Calculated properties

Compound & System & Functional & Remark & Result \\
\hline
an O vacancy near the interface of Al2O3/SiO2 on Si(001) & 2.6 Å into the amorphous SiO2 from interface 4, the lower (001) face of Si against SiO2, at a site bonded to 2 Si & HISS & one site in one model; a metastable level in HSE06; the defect moves or rebonds away from this site; the same calculation in HSE06 missed its lab check & transition level above valence band of Si (+2/+1) 0.52 eV \\
amorphous ternary oxide containing indium and gallium in a mole ratio of 1 to 1 & O atom (neighbours Ga at 1.86 Å (which has 4 O), In at 2.12 Å (5 O), In at 2.14 Å (5 O); 2.19 Å from the defect) at an O vacancy (charge +2; the missing O was bonded to 1 In and 2 Ga; nearest metals Ga at 1.8 Å, Ga at 2.3 Å, In at 2.5 Å, In at 3.1 Å and In at 3.4 Å) & r²SCAN with a full core hole & such values missed their lab check; a learned potential made the glass & shift of the onset of the O K-edge absorption (relative to the same atom without the defect) 0.55 eV; shift of the centroid of the O K-edge absorption (relative to the same atom without the defect) 0.04 eV \\